Relaxed structures from a DFT study of interstitial H near the interface of Hf0.5Zr0.5O2/SiO2 on Si(001)

They can include metastable forms and reference structures, such as a clean host or a free molecule. Learned potentials proposed many of the starting structures, and made any amorphous part.

A periodic cell (H5Hf17O130Si122Zr16, charge -1), relaxed in r2SCAN:
290
Lattice="10.8885 0 0 0 10.8885 0 1.0861 -0.355 38.0228" pbc="T T T"
O 2.842 2.747 0.144
O 8.304 8.129 0.198
Si 4.022 3.872 0.287
Si 9.45 9.284 0.263
Si 1.584 1.744 0.42
Si 1.996 7.061 0.386
Si 4.094 9.4 0.407
Si 7.194 6.981 0.498
Si 7.502 1.811 0.571
Si 9.174 3.59 0.596
Si 0.231 8.162 1.537
Si 2.82 0.064 1.605
Si 5.665 2.797 1.647
Si 8.476 0.035 1.714
Si 3.022 5.477 1.724
Si 5.622 8.209 1.733
Si 0.091 2.779 1.848
Si 8.304 5.396 1.792
Si 4.261 1.392 2.965
Si 9.775 6.808 2.988
Si 1.519 9.546 2.989
Si 7.02 9.588 3.035
Si 1.548 4.173 3.063
Si 4.334 6.821 3.124
Si 9.774 1.311 3.189
Si 6.917 4.118 3.151
Si 5.615 0.041 4.371
Si 8.336 2.72 4.432
Si 2.915 2.751 4.361
Si 0.202 5.505 4.43
Si 2.898 8.204 4.377
Si 8.39 8.18 4.352
Si 0.246 -0.038 4.483
Si 5.635 5.482 4.525
Si 1.594 1.389 5.774
Si 6.964 1.376 5.768
Si 4.236 4.094 5.785
Si 9.719 4.108 5.762
Si 1.552 6.861 5.77
Si 7.046 6.854 5.79
Si 9.718 9.511 5.776
Si 4.269 9.559 5.751
Si 2.934 0.035 7.144
Si 8.343 0.006 7.094
Si 5.617 2.742 7.122
Si 11.088 2.744 7.114
Si 2.893 5.483 7.115
Si 8.377 5.468 7.147
Si 5.646 8.206 7.12
Si 11.072 8.173 7.146
Si 9.698 1.373 8.448
Si 4.295 1.394 8.511
Si 1.546 4.13 8.476
Si 6.977 4.102 8.473
Si 4.277 6.821 8.468
Si 9.723 6.825 8.525
Si 1.546 9.546 8.475
Si 7.007 9.562 8.489
Si 11.032 -0.005 9.805
Si 8.325 2.721 9.813
Si 2.936 2.8 9.824
Si 5.625 5.459 9.841
Si 2.929 8.195 9.82
Si 5.67 0.036 9.855
Si 11.082 5.46 9.865
Si 8.339 8.191 9.866
Si 1.539 1.391 11.052
Si 9.661 4.09 11.154
Si 1.572 6.845 11.19
Si 6.956 6.826 11.209
Si 4.322 9.537 11.174
Si 9.678 9.56 11.244
Si 7.005 1.387 11.255
Si 4.298 4.122 11.261
Si 2.939 0.088 12.377
Si 11.033 2.671 12.401
Si 8.321 5.46 12.533
Si 11.088 8.194 12.541
Si 5.661 2.743 12.644
Si 2.947 5.541 12.585
Si 5.631 8.185 12.619
Si 8.294 -0.007 12.664
Si 1.493 4.075 13.664
Si 1.63 9.628 13.729
Si 4.252 1.316 13.9
Si 9.756 1.35 13.899
Si 9.7 6.832 13.861
Si 7.002 4.14 14.013
Si 4.215 6.923 14.071
Si 6.949 9.514 14.101
Si 2.607 2.556 15.003
Si 10.921 5.234 15.037
Si 0.527 0.224 15.144
Si 8.727 3 15.175
Si 3.192 8.77 15.238
Si 5.037 10.399 15.228
Si 5.86 5.787 15.315
Si 8.236 7.917 15.364
O 1.535 1.449 15.547
O 9.84 4.123 15.639
O 7.042 6.839 15.679
H 0.856 5.86 16.09
O 3.085 3.379 16.322
O 8.211 2.225 16.515
O 11.154 10.33 16.543
H 5.345 -0.035 16.615
O 9.041 8.264 16.708
O 2.346 8.62 16.656
O 5.215 5.374 16.752
Si 1.107 9.312 17.522
Si 2.645 3.341 17.882
Si 7.966 2.721 18.039
O 6.55 3.511 18
O 10.259 5.938 17.965
O 1.146 3.941 18.074
Si 5.377 4.607 18.156
H 8.115 6.831 18.213
Si 9.492 7.43 18.177
O 11.001 8.279 18.186
O 2.704 1.807 18.369
O 9.314 3.502 18.499
O 3.89 4.111 18.609
Si 10.6 4.531 18.624
O 1.864 10.206 18.666
O 7.661 1.465 18.986
Si 2.07 0.74 19.389
O 5.916 5.55 19.356
O 0.62 1.365 19.835
O 9.22 7.887 19.84
O 6.818 10.076 20.03
O 10.803 4.726 20.225
Si 7.669 0.554 20.307
O 9.254 0.269 20.613
O 2.997 0.609 20.71
Si 6.402 5.18 20.854
Si 10.553 1.082 21.085
O 7.869 4.565 21.127
Hf 6.073 8.765 21.29
Si 9.265 8.053 21.4
O 5.307 4.144 21.501
O 7.123 1.274 21.644
O 6.379 6.64 21.571
O 3.281 5.792 21.723
Zr 9.789 4.517 21.825
O 10.139 2.431 21.962
O 4.212 8.248 21.956
O 10.254 9.111 22.019
O 2.824 3.189 22.098
Si 3.89 4.375 22.209
O 9.432 6.619 22.226
O 1.601 7.778 22.193
O 7.846 8.526 22.169
O 11.423 0.402 22.298
Si 3.057 7.222 22.429
Hf 3.023 1.111 22.609
O 5.592 10.189 22.599
O 11.337 4.83 23.213
Zr 0.816 9.304 23.261
O 2.75 10.058 23.309
Zr 7.597 6.627 23.408
Hf 6.598 0.863 23.509
O 4.803 1.8 23.532
O 1.681 1.908 23.864
O 3.865 4.547 23.885
O 6.473 4.979 23.89
Hf 10.509 1.62 23.983
O 8.883 4.875 24.021
O 8.469 1.961 24.052
O 3.358 7.199 24.104
O 5.897 7.58 24.171
Zr 4.513 9.225 24.184
Hf 1.878 3.893 24.278
O 10.72 -0.187 24.79
Zr 10.443 6.071 24.785
O 11.532 7.873 24.776
O 8.745 7.474 24.876
O 6.291 10.17 24.934
Zr 7.545 3.607 25.089
Hf 5.05 5.901 25.059
O 3.765 0.275 25.279
O 10.999 3.094 25.34
O 6.557 1.704 25.508
O 1.395 5.5 25.554
Zr 4.511 2.174 25.723
O 2.719 3.066 26.02
O 5.599 4.014 26.03
Hf 2.188 7.33 26.113
O 3.746 8.742 26.128
O 6.724 6.277 26.393
O 3.778 6.017 26.596
O 8.681 9.766 26.584
O 9.806 6.011 26.684
Zr 6.885 -0.233 26.798
Hf 8.326 7.587 26.862
Hf 10.583 10.466 26.852
O 1.508 0.796 26.983
O 8.014 3.742 27.002
O 1.305 9.136 26.98
Zr 3.077 10.461 27.045
O 9.966 1.479 27.143
Hf 0.954 2.731 27.239
O 4.747 0.971 27.455
O 6.559 8.83 27.642
Zr 6.507 4.929 27.963
O 1.91 6.881 28.149
O 9.971 7.925 28.145
O 7.31 1.154 28.236
O 10.409 3.93 28.292
O 2.24 3.775 28.445
Hf 8.903 2.514 28.482
O 4.899 3.719 28.587
Zr 3.382 5.475 28.602
O 8.037 6.174 28.635
Hf 9.968 5.864 28.841
O 5.223 6.441 28.941
O 10.623 10.345 28.946
O 2.786 9.678 29.044
Zr 11.716 8.515 29.092
Zr 5.613 1.902 29.256
O 0.906 1.872 29.469
O 7.302 3.46 29.494
Hf 5.799 8.349 29.475
O 5.434 10.475 29.73
O 3.74 1.5 29.99
O 11.076 6.919 30.237
Hf 2.357 2.951 30.31
O 9.246 1.869 30.382
O 2.914 5.097 30.499
O 7.401 8.195 30.479
Hf 3.655 10.37 30.641
Zr 10.881 0.485 30.692
O 9.539 4.669 30.829
O 4.468 8.483 31.023
O 11.744 9.359 31.016
O 5.834 2.516 31.346
Zr 7.908 3.243 31.503
O 1.973 0.852 31.707
O 1.038 3.675 31.751
Si 7.709 8.408 32.047
Si 10.567 4.499 32.051
O 3.48 3.349 32.195
O 7.073 4.961 32.168
Hf 11.152 7.851 32.248
O 9.163 7.844 32.333
O 9.877 0.127 32.424
O 2.392 7.214 32.359
O 7.463 9.961 32.405
Si 4.828 2.591 32.62
Zr 2.502 5.172 32.577
O 11.213 5.803 32.742
O 7.776 1.71 32.757
O 3.213 9.831 32.809
O 6.503 7.607 32.881
Si 8.393 0.252 33.039
O 4.277 1.101 33.005
Si 2.755 0.47 33.098
O 4.731 5.949 33.072
Hf 4.06 7.95 33.055
O 9.748 3.59 33.163
Si 6.378 5.953 33.201
O 5.437 3.322 33.947
O 11.201 8.723 34.034
O 1.927 0.777 34.416
O 2.425 5.216 34.545
O 7.191 5.834 34.611
O 8.227 0.06 34.66
Si 9.973 3.439 34.818
O 3.41 7.635 34.925
O 11.499 2.884 35.157
O 9.259 7.471 35.344
O 8.78 2.511 35.355
O 3.475 2.555 35.424
O 9.637 4.913 35.381
Si 1.948 1.962 35.531
Si 5.101 2.815 35.472
Si 10.751 8.153 35.462
O 6.182 1.586 35.638
Si 8.489 6.063 35.569
Si 2.438 6.479 35.553
Si 7.793 1.25 35.661
O 11.82 7.003 35.856
O 5.426 3.834 36.706
O 10.792 9.252 36.69
O 1.854 1.279 36.999
O 2.868 5.899 37.012
O 7.863 6.001 37.068
O 8.145 0.789 37.159
H 5.825 9.612 37.215
H 10.749 3.656 37.292
O 4.094 7.91 37.962

A periodic cell (H5Hf17O130Si122Zr16, charge -1), relaxed in r2SCAN:
290
Lattice="10.8885 0 0 0 10.8885 0 1.0861 -0.355 38.0228" pbc="T T T"
O 2.871 2.722 0.159
O 8.334 8.107 0.208
Si 4.048 3.852 0.286
Si 9.478 9.264 0.253
Si 1.606 1.726 0.416
Si 2.023 7.042 0.364
Si 4.125 9.383 0.415
Si 7.218 6.962 0.494
Si 7.527 1.793 0.559
Si 9.201 3.572 0.599
Si 0.261 8.142 1.532
Si 2.845 0.045 1.611
Si 5.694 2.777 1.649
Si 8.503 0.015 1.707
Si 3.044 5.46 1.717
Si 5.652 8.188 1.741
Si 8.328 5.376 1.795
Si 0.118 2.758 1.854
Si 4.292 1.371 2.972
Si 9.806 6.788 2.991
Si 1.549 9.521 2.994
Si 7.055 9.567 3.042
Si 1.579 4.152 3.068
Si 4.36 6.797 3.126
Si 9.8 1.286 3.192
Si 6.947 4.095 3.158
Si 5.649 0.019 4.38
Si 2.948 2.731 4.372
Si 8.368 2.696 4.441
Si 0.233 5.482 4.438
Si 2.931 8.181 4.386
Si 8.424 8.159 4.364
Si 5.664 5.459 4.532
Si 0.276 10.827 4.49
Si 1.627 1.363 5.785
Si 7 1.352 5.783
Si 4.27 4.072 5.801
Si 9.754 4.082 5.774
Si 1.588 6.835 5.783
Si 7.079 6.828 5.802
Si 4.306 9.534 5.762
Si 9.754 9.488 5.793
Si 8.381 -0.016 7.116
Si 0.235 2.718 7.132
Si 5.655 2.72 7.138
Si 2.929 5.461 7.137
Si 5.683 8.181 7.138
Si 2.971 0.01 7.158
Si 8.412 5.44 7.162
Si 0.224 8.148 7.163
Si 9.737 1.349 8.476
Si 4.335 1.37 8.526
Si 1.582 4.103 8.498
Si 7.019 4.072 8.498
Si 4.316 6.798 8.493
Si 9.764 6.795 8.54
Si 1.59 9.518 8.497
Si 7.048 9.533 8.511
Si 11.077 -0.034 9.83
Si 2.978 2.773 9.844
Si 5.713 0.015 9.873
Si 8.367 2.695 9.852
Si 5.669 5.434 9.866
Si 11.116 5.43 9.892
Si 2.971 8.169 9.855
Si 8.387 8.158 9.887
Si 1.584 1.364 11.076
Si 9.698 4.069 11.203
Si 1.609 6.809 11.219
Si 7.009 6.794 11.238
Si 4.372 9.523 11.201
Si 7.047 1.351 11.292
Si 4.343 4.094 11.284
Si 9.73 9.52 11.27
Si 2.986 0.071 12.411
Si 11.081 2.64 12.432
Si 8.35 5.43 12.6
Si 2.99 5.509 12.612
Si 5.697 8.169 12.636
Si 11.135 8.157 12.585
Si 8.35 -0.053 12.693
Si 5.704 2.72 12.675
Si 1.551 4.029 13.703
Si 1.694 9.588 13.759
Si 4.302 1.299 13.938
Si 9.81 1.301 13.924
Si 9.754 6.795 13.932
Si 7.031 4.093 14.082
Si 4.277 6.912 14.064
Si 7.021 9.472 14.152
Si 2.644 2.51 15.065
Si 10.962 5.163 15.075
Si 0.579 0.167 15.171
Si 8.764 2.918 15.221
Si 3.31 8.772 15.243
Si 5.863 5.764 15.348
Si 5.125 10.396 15.252
Si 8.266 7.842 15.45
O 1.584 1.383 15.591
O 9.879 4.052 15.671
O 7.094 6.755 15.759
H 0.884 5.793 16.139
O 3.059 3.327 16.401
H 5.409 -0.055 16.647
O 8.28 2.1 16.553
O 11.228 10.251 16.577
O 2.526 8.677 16.704
O 5.103 5.468 16.755
O 8.957 8.13 16.91
O 6.46 3.504 17.628
Si 1.315 9.374 17.563
O 10.054 5.933 17.917
Si 7.851 2.736 17.993
Si 2.582 3.38 17.955
O 1.064 3.994 18.051
Si 5.338 4.587 18.092
Si 9.815 7.517 18.162
O 11.26 8.238 18.211
O 9.191 3.545 18.466
O 2.625 1.897 18.563
O 3.847 4.173 18.62
Si 10.496 4.527 18.619
O 1.966 10.273 18.731
O 7.388 1.673 19.086
O 6.078 5.33 19.304
H 5.511 7.959 19.287
Si 2.024 0.784 19.561
O 9.025 7.747 19.572
O 11.392 1.27 19.889
O 6.56 10.28 20.111
O 10.726 4.795 20.182
Si 7.463 0.695 20.375
O 9.054 0.352 20.501
O 2.859 0.66 20.921
Si 6.403 5.089 20.864
Hf 5.917 8.615 20.933
Si 10.354 1.073 21.093
O 7.859 4.488 21.176
Si 9.187 8.031 21.171
O 5.275 4.099 21.505
O 6.327 6.582 21.503
O 10.357 9 21.538
O 3.365 5.854 21.687
O 7.051 1.389 21.759
Zr 9.771 4.528 21.85
O 10.064 2.471 21.931
O 7.776 8.541 21.867
O 4.224 8.37 22.008
O 9.353 6.644 22.057
O 1.62 7.787 22.117
O 2.836 3.224 22.233
Si 3.901 4.425 22.261
O 10.987 0.316 22.378
Si 3.073 7.268 22.409
O 5.001 -0.16 22.717
Hf 3.23 1.076 22.83
Zr 0.678 9.27 23.125
O 11.341 4.865 23.185
Zr 7.583 6.73 23.319
O 2.517 10.051 23.403
Hf 6.46 0.994 23.604
O 1.597 1.85 23.81
O 4.871 2.211 23.777
O 6.48 5.095 23.844
O 3.821 4.708 23.904
Hf 10.443 1.597 23.988
O 8.88 4.935 23.955
O 8.419 2.066 24.078
O 3.348 7.266 24.076
O 5.901 7.669 24.116
Zr 4.484 9.299 24.11
Hf 1.872 3.848 24.218
O 11.485 7.86 24.683
O 10.609 -0.215 24.798
Zr 10.443 6.053 24.793
O 8.737 7.503 24.829
O 6.327 10.189 24.834
Zr 7.541 3.687 25.044
Hf 5.055 6.005 25.017
O 3.758 0.437 25.185
O 10.981 3.153 25.312
O 1.403 5.526 25.532
O 6.58 1.711 25.653
Zr 4.557 2.312 25.929
O 2.692 3.087 25.99
O 5.622 4.122 25.963
Hf 2.166 7.374 26.023
O 3.716 8.822 26.043
O 6.717 6.323 26.386
O 3.783 6.1 26.566
O 8.629 9.767 26.6
O 9.772 6.022 26.673
Zr 6.822 -0.21 26.762
Hf 8.301 7.614 26.829
Hf 10.531 10.477 26.826
O 1.457 0.825 26.934
O 1.257 9.147 26.918
Zr 3.035 10.504 26.942
O 8.002 3.768 26.977
O 9.937 1.505 27.109
Hf 0.912 2.762 27.189
O 4.76 0.825 27.467
O 6.489 8.833 27.619
Zr 6.483 4.926 27.918
O 1.889 6.907 28.097
O 9.948 7.936 28.129
O 7.322 1.103 28.264
O 10.385 3.944 28.282
O 4.914 3.53 28.351
O 2.225 3.788 28.411
Hf 8.868 2.524 28.451
Zr 3.315 5.509 28.526
O 8.007 6.177 28.624
Hf 9.934 5.882 28.826
O 5.194 6.381 28.925
O 2.78 9.699 28.945
O 10.605 10.357 28.938
Zr 11.705 8.534 29.044
Zr 5.627 1.825 29.273
Hf 5.764 8.326 29.442
O 0.906 1.882 29.456
O 7.268 3.459 29.48
O 5.416 10.462 29.783
O 3.724 1.491 29.975
O 11.075 6.94 30.21
Hf 2.361 2.959 30.279
O 9.245 1.897 30.361
O 2.957 5.089 30.455
O 7.365 8.199 30.453
Hf 3.591 10.35 30.592
Zr 10.878 0.505 30.663
O 9.525 4.689 30.825
O 4.401 8.449 30.968
O 0.916 9.374 30.977
O 5.824 2.524 31.34
Zr 7.904 3.254 31.476
O 1.971 0.865 31.705
O 1.042 3.71 31.709
Si 10.566 4.518 32.034
Si 7.702 8.425 32.013
O 3.474 3.355 32.185
O 7.082 4.969 32.166
Hf 11.159 7.871 32.206
O 2.387 7.222 32.342
O 9.166 7.878 32.287
O 9.876 0.124 32.396
O 7.455 9.976 32.379
Zr 2.505 5.185 32.535
Si 4.823 2.604 32.617
O 7.786 1.724 32.742
O 11.209 5.825 32.721
O 3.229 9.843 32.788
O 6.505 7.621 32.862
Si 8.394 0.261 33.012
O 4.28 1.124 33.034
Hf 4.063 7.959 33.017
Si 2.767 0.48 33.085
O 4.738 5.96 33.05
O 9.777 3.594 33.155
Si 6.383 5.967 33.187
O 5.437 3.339 33.945
O 11.206 8.719 34.013
O 1.942 0.775 34.413
O 2.436 5.215 34.51
O 8.235 0.064 34.638
O 7.194 5.851 34.604
Si 9.992 3.44 34.805
O 3.42 7.638 34.898
O 11.516 2.884 35.166
O 8.804 2.508 35.349
O 9.271 7.469 35.34
O 3.488 2.556 35.441
O 9.645 4.91 35.376
Si 10.768 8.144 35.44
Si 1.963 1.957 35.528
Si 5.114 2.816 35.464
Si 2.455 6.476 35.519
Si 7.811 1.251 35.643
O 6.201 1.593 35.629
Si 8.497 6.062 35.557
O 11.837 6.996 35.839
O 5.444 3.824 36.711
O 10.812 9.234 36.684
O 1.873 1.27 37
O 2.892 5.898 36.984
O 8.164 0.785 37.145
O 7.88 5.994 37.064
H 5.863 9.601 37.231
H 10.783 3.647 37.3
O 4.13 7.893 37.966

A periodic cell (H5Hf17O130Si122Zr16, charge +1), relaxed in r2SCAN:
290
Lattice="10.8885 0 0 0 10.8885 0 1.0861 -0.355 38.0228" pbc="T T T"
O 2.859 2.725 0.128
O 8.326 8.105 0.193
Si 4.035 3.853 0.286
Si 9.465 9.265 0.27
Si 1.598 1.728 0.41
Si 2.012 7.046 0.384
Si 4.112 9.382 0.416
Si 7.211 6.963 0.501
Si 7.517 1.796 0.568
Si 9.189 3.574 0.6
Si 0.249 8.145 1.546
Si 2.834 0.047 1.61
Si 8.488 0.017 1.717
Si 5.679 2.778 1.651
Si 3.035 5.458 1.724
Si 5.641 8.19 1.742
Si 0.109 2.76 1.849
Si 8.319 5.378 1.8
Si 4.278 1.373 2.974
Si 9.794 6.789 3
Si 1.539 9.528 3
Si 7.04 9.567 3.048
Si 1.567 4.151 3.072
Si 4.352 6.799 3.131
Si 9.792 1.291 3.194
Si 6.935 4.097 3.16
Si 5.636 0.022 4.385
Si 2.937 2.733 4.378
Si 8.357 2.7 4.443
Si 0.223 5.484 4.444
Si 2.921 8.184 4.389
Si 8.412 8.161 4.37
Si 5.655 5.462 4.537
Si 0.265 10.833 4.495
Si 1.616 1.367 5.792
Si 6.989 1.356 5.786
Si 4.26 4.075 5.805
Si 9.742 4.086 5.779
Si 1.577 6.839 5.787
Si 7.068 6.831 5.808
Si 4.294 9.538 5.767
Si 9.743 9.492 5.798
Si 8.37 -0.011 7.119
Si 0.223 2.723 7.137
Si 5.645 2.724 7.143
Si 2.918 5.464 7.14
Si 5.671 8.185 7.142
Si 2.961 0.013 7.165
Si 8.402 5.444 7.168
Si 0.214 8.153 7.168
Si 4.323 1.374 8.532
Si 9.726 1.353 8.48
Si 1.571 4.107 8.501
Si 7.009 4.076 8.504
Si 4.303 6.802 8.496
Si 9.754 6.801 8.545
Si 1.579 9.522 8.505
Si 7.036 9.54 8.513
Si 11.068 -0.025 9.838
Si 5.703 0.02 9.879
Si 8.359 2.698 9.857
Si 2.963 2.776 9.851
Si 5.655 5.437 9.868
Si 11.108 5.436 9.896
Si 2.96 8.172 9.862
Si 8.378 8.17 9.888
Si 1.571 1.372 11.093
Si 9.697 4.068 11.207
Si 1.598 6.812 11.229
Si 6.996 6.805 11.229
Si 4.357 9.532 11.205
Si 7.038 1.356 11.298
Si 4.327 4.098 11.287
Si 9.719 9.532 11.276
Si 2.974 0.076 12.425
Si 11.075 2.648 12.46
Si 8.34 5.438 12.578
Si 2.974 5.506 12.623
Si 5.684 8.175 12.632
Si 11.127 8.171 12.588
Si 8.348 -0.037 12.706
Si 5.688 2.722 12.676
Si 1.549 4.029 13.744
Si 1.677 9.598 13.78
Si 9.747 6.791 13.915
Si 4.291 1.303 13.951
Si 9.796 1.319 13.961
Si 7.024 4.109 14.057
Si 4.265 6.916 14.059
Si 7.003 9.486 14.146
Si 2.645 2.504 15.103
Si 10.942 5.17 15.085
Si 0.573 0.181 15.199
Si 8.738 2.96 15.228
Si 3.299 8.767 15.246
Si 5.862 5.769 15.322
Si 5.11 10.394 15.263
Si 8.241 7.835 15.4
O 1.586 1.382 15.659
O 9.853 4.082 15.726
O 7.077 6.765 15.801
H 0.832 5.822 16.168
O 3.094 3.303 16.453
O 8.196 2.185 16.57
O 11.224 10.248 16.617
H 5.395 -0.067 16.664
O 5.111 5.435 16.737
O 2.518 8.651 16.731
O 8.956 8.096 16.905
Si 1.337 9.39 17.574
O 6.519 3.619 17.916
Si 2.628 3.382 17.996
O 10.034 5.9 18.005
Si 7.865 2.731 18.053
O 1.097 3.98 18.102
Si 5.332 4.69 18.14
Si 9.89 7.488 18.053
O 11.257 8.262 18.282
O 9.246 3.463 18.562
O 2.692 1.917 18.652
O 3.86 4.227 18.673
Si 10.532 4.473 18.67
O 2.002 10.269 18.752
O 7.387 1.552 19.031
O 5.974 5.646 19.297
H 8.06 7.301 19.449
Si 2.085 0.768 19.595
O 8.924 7.736 19.581
O 0.572 1.251 19.956
O 6.622 10.092 20.041
O 10.757 4.798 20.228
Si 7.496 0.575 20.3
O 9.096 0.276 20.416
Si 6.397 5.277 20.825
O 2.941 0.594 20.948
Si 10.348 1.033 21.08
O 7.854 4.64 21.079
Si 9.235 8.09 21.305
Hf 5.966 8.897 21.45
O 10.497 8.974 21.37
O 5.312 4.248 21.471
O 6.45 6.787 21.464
O 7.081 1.208 21.716
O 3.262 5.794 21.698
Zr 9.753 4.486 21.849
O 10.019 2.438 21.895
O 4.115 8.275 21.851
O 9.362 6.671 22.084
O 7.923 8.707 22.078
O 2.909 3.164 22.213
Si 3.914 4.414 22.239
O 1.536 7.69 22.21
O 10.898 0.261 22.399
Si 3.021 7.22 22.405
O 5.291 10.398 22.657
Hf 3.21 1.078 22.846
Zr 0.692 9.254 23.138
O 11.322 4.818 23.171
O 2.548 9.994 23.344
Zr 7.615 6.7 23.383
Hf 6.579 0.908 23.628
O 1.584 1.824 23.724
O 4.927 2.034 23.678
O 6.475 5.089 23.819
O 3.846 4.662 23.889
Hf 10.432 1.561 24.008
O 8.413 2.022 24.04
O 8.877 4.921 23.951
O 5.883 7.701 24.007
O 3.362 7.262 24.078
Hf 1.869 3.834 24.21
Zr 4.407 9.27 24.232
O 11.487 7.861 24.717
Zr 10.455 6.043 24.799
O 8.757 7.504 24.835
O 10.641 10.651 24.813
O 6.271 10.181 24.934
Hf 5.045 5.99 25.005
O 3.734 0.357 25.124
Zr 7.522 3.666 25.053
O 11.01 3.105 25.297
O 1.422 5.497 25.501
O 6.602 1.711 25.629
Zr 4.571 2.26 25.88
O 2.712 3.029 25.938
O 5.605 4.086 25.922
Hf 2.157 7.338 26.075
O 3.724 8.782 26.124
O 6.725 6.308 26.322
O 3.787 6.07 26.549
O 8.633 9.762 26.601
O 9.805 6.014 26.666
Zr 6.824 -0.244 26.843
O 1.47 0.805 26.923
Hf 8.316 7.607 26.855
O 1.271 9.133 26.943
Hf 10.532 10.458 26.862
O 8.012 3.772 26.952
Zr 3.02 10.488 27.011
O 9.941 1.493 27.108
Hf 0.924 2.74 27.215
O 4.746 0.837 27.425
O 6.529 8.785 27.632
Zr 6.498 4.932 27.914
O 1.899 6.879 28.105
O 9.956 7.929 28.13
O 7.317 1.131 28.263
O 10.4 3.943 28.265
O 4.929 3.565 28.355
O 2.261 3.753 28.385
Hf 8.886 2.526 28.47
Zr 3.342 5.474 28.55
O 8.015 6.19 28.587
Hf 9.947 5.871 28.85
O 5.215 6.369 28.908
O 10.607 10.347 28.942
O 2.766 9.718 28.976
Zr 11.706 8.522 29.08
Zr 5.632 1.869 29.284
O 0.903 1.876 29.421
O 7.289 3.486 29.463
Hf 5.781 8.305 29.471
O 5.436 10.453 29.727
O 3.74 1.496 29.951
O 11.084 6.923 30.207
Hf 2.351 2.945 30.288
O 9.256 1.901 30.354
O 2.945 5.068 30.443
O 7.38 8.167 30.47
Hf 3.639 10.359 30.61
Zr 10.883 0.498 30.685
O 9.535 4.7 30.8
O 4.416 8.455 30.965
O 11.765 9.366 30.993
O 5.821 2.548 31.318
Zr 7.908 3.268 31.499
O 1.972 0.869 31.675
O 1.032 3.698 31.702
Si 10.563 4.518 32.027
Si 7.705 8.408 32.035
O 3.468 3.346 32.174
O 7.073 4.977 32.156
O 2.393 7.213 32.336
O 9.168 7.854 32.3
Hf 11.158 7.867 32.254
O 9.868 0.135 32.39
O 7.461 9.965 32.367
Si 4.822 2.602 32.61
Zr 2.506 5.177 32.565
O 7.766 1.712 32.708
O 11.214 5.817 32.719
O 3.213 9.838 32.763
O 6.495 7.617 32.872
Si 8.382 0.258 33.015
O 4.285 1.101 32.963
O 4.728 5.955 33.048
Si 2.761 0.479 33.072
O 9.746 3.599 33.128
Hf 4.055 7.953 33.05
Si 6.375 5.961 33.2
O 5.435 3.328 33.932
O 11.196 8.73 34.028
O 1.935 0.779 34.389
O 2.429 5.218 34.518
O 8.22 0.067 34.631
O 7.187 5.84 34.604
Si 9.977 3.439 34.796
O 3.403 7.633 34.9
O 11.504 2.881 35.126
O 8.78 2.508 35.314
O 9.639 4.914 35.35
O 9.257 7.471 35.329
O 3.479 2.555 35.399
Si 1.953 1.959 35.518
Si 5.105 2.814 35.467
Si 2.436 6.474 35.545
Si 10.748 8.15 35.462
Si 7.797 1.251 35.649
O 6.187 1.585 35.613
Si 8.491 6.061 35.566
O 11.816 6.991 35.826
O 5.434 3.826 36.701
O 10.805 9.238 36.694
O 1.865 1.275 36.983
O 2.874 5.899 36.997
O 8.162 0.795 37.142
O 7.879 5.987 37.066
H 5.848 9.597 37.227
H 10.755 3.639 37.289
O 4.116 7.891 37.96
